DFT results

Q: What does PBE+D3(BJ) give for the (101) surface of Ce2O2Te (I4/mmm) (3.9 Å film)?
A: The electronic DOS in a window of about ±0.2 eV centered on the Fermi energy is 2.511 states/eV per atom, the spin polarization near the Fermi level is 99.93 % and the largest local magnetic moment (spin contribution) is 0.930 μB.

Task: estimate the PBE result for In_Mg (next to 1 Se and 3 Te) in Mg3SeTe2 (No. 186) (substituted fraction x = 1/18).
Answer: calculated largest gap near EF 1.554 eV and calculated electronic gap between occupied and empty levels 0.000 eV

Q: What does r²SCAN+D3(BJ)-ATM give for the (11-20) surface plane of hexagonal Y2O3 (No. 164) (slab thickness = 7.3 Å)?
A: The electron affinity (EA) is 1.3 eV.
In the lab, Y2O3 (Ia-3) shows an electron affinity of 1.84 eV.

Task: estimate the MACE-MPA-0+D3(BJ) (machine-learned potential) result for Ga5AlP2As4 (No. 6).
Answer: compression modulus 81 GPa

Q: What does LDA give for PdAs2 (No. 205)?
A: The unit-cell edge length a is 5.954 Å.
Experimentally, it has a = 5.982 Å (cubic).

Q: What does PBE give for neutral Va_Si in TaSiAs (No. 129) (24-atom host supercell)?
A: The electronic DOS in a window of about ±0.4 eV centered on the Fermi energy is 0.315 states/eV per atom.

Task: estimate the PBEsol result for the (100) surface of PdNiGe (Pmn21) (3.9 Å film).
Answer: mean nearest-neighbour (NN) spacing 2.411 Å, extent of the slab's atomic coordinates along the surface normal 2.712 Å and shortest interatomic distance 2.314 Å

Q: What does PET-OMat-S (machine-learned potential) give for Zn_Ga (site 2 of 2) in ScGa2AlO6 (No. 146) (substituted fraction x = 1/8)?
A: The energy of substitution is 2.2 eV.

Task: estimate the rev-vdW-DF2 result for Bi_Mn in H2MnO2 (No. 12) (substituted fraction x = 1/6).
Answer: total magnetic moment per cell 3.998 μB and largest local magnetic moment (spin contribution) 4.473 μB

Q: What does PBEsol give for ordered In0.25Ga0.75S (No. 6)?
A: The directional harmonic mean hole mass ⟨1/mh*⟩⁻¹ is 0.617 m_0, the GH is 24.73 GPa, the modulus of elasticity (Hill average) is 59.21 GPa, the highest phonon frequency at q = 0 for the cell used in the calculation is 373.1 cm-1, the mixing enthalpy with respect to Pnnm InS and Pnnm GaS is 9.744 meV atom⁻¹ and the Poisson's ratio (Hill) is 0.197.

Task: estimate the GLLB-SC result for Cd3TeSe2 (Cmc21).
Answer: CBM effective mass 0.09 m_0

Task: estimate the r2SCAN result for a two-dimensional crystal of AlGa5Se3S3 (remark: doubtful: the cell and its end members may not have kept one structure).
Answer: E_mix (reference: Al2SeS and Ga2SeS sheets of the same type) 2.893 meV atom⁻¹

Task: estimate the MACE-MPA-0 (machine-learned potential) result for the (11-20) surface plane of ordered Mg0.5Zn0.5Se (No. 156) (slab thickness = 8.3 Å).
Answer: surface energy 0.4 J m-2

Q: What does PBEsol give for a (001) film of Ta2NbGe4Si2 (about 13 Å thick (on the ordered crystal's own axes), with V for the outermost Ge)?
A: The magnetic moment is 0.2 μB/atom.

Task: estimate the PBEsol result for the (11-20) surface plane of CoAl (No. 166) (slab thickness = 5.4 Å).
Answer: electronic DOS in a window of about ±0.2 eV centered on the Fermi energy 1.032 states/eV per atom, spin polarization near the Fermi level -49.32 % and largest local magnetic moment (spin contribution) 1.088 μB

Task: estimate the r2SCAN result for NiRu3Si8 (Pm-3m) (remark: doubtful: it includes the strain energy of another functional's geometry).
Answer: ΔEf -0.3 eV per atom